First-principles data

| compound | symmetry | theory | theoretical E_g^dir [eV] |
|---|---|---|---|
| trigonal USrRbBr₆ | P3̄1c | HSE06 | 3.30 |
| MgMn2V2O8 | Amm2 | HSE06 | 3.49 |